DFT results

TaVMoOs (P4/nmm) | DFT-r2SCAN | ΔHf: -0.4 eV atom⁻¹
BPtTe3 (R-3, rhombohedral) | HSE06+D3 | ΔHf: -0.3 eV atom⁻¹
MnO6P2 (C2, monoclinic) | DFT-PBE | ΔHf: -2.0 eV atom⁻¹
zinc-blende CdTe (F-43m, cubic) | DFT-HSE06 | ΔHf: -0.6 eV atom⁻¹ [lab value: formation enthalpy -100.8 kJ/mol (zincblende, 300 K)]
KO3Ru (R-3c, rhombohedral) | r2SCAN+rVV10 | ΔHf: -1.4 eV atom⁻¹
chalcopyrite MgSiP2 (I-42d) | DFT-HSE06 | ΔHf: -0.5 eV atom⁻¹
CrO6VW (P42nm, tetragonal) | r2SCAN+rVV10 | ΔHf: -2.5 eV atom⁻¹
Cr2F10Xe (P-1, triclinic) | r2SCAN+U+rVV10 | ΔHf: -2.2 eV atom⁻¹
Ba2SnTcO6 (Fm-3m) | DFT-r2SCAN | ΔHf: -2.4 eV atom⁻¹
PuCoC2 (Amm2) | DFT-r2SCAN | ΔHf: -0.2 eV atom⁻¹
Au4Ge4Rb (I4/m, tetragonal) | DFT-r2SCAN | ΔHf: 0.0 eV atom⁻¹
Al3Fe7V2 (I4/mmm, tetragonal) | DFT-PBE | ΔHf: -0.3 eV atom⁻¹
Mg2FeWO6 (P1) | r2SCAN+U | ΔHf: -2.3 eV atom⁻¹
FHMgO (Pnma, orthorhombic) | DFT-PBE | ΔHf: -2.4 eV atom⁻¹
O2Os (C2/m, monoclinic) | DFT-PBEsol | ΔHf: -1.0 eV atom⁻¹ [lab value: O2Os (P42/mnm): formation enthalpy -70.4 kcal/mol (298 K)]
molysite (Cl3Fe) | DFT-r2SCAN | ΔHf: -1.1 eV atom⁻¹ [lab value: formation enthalpy -399.7 kJ/mol (298 K)]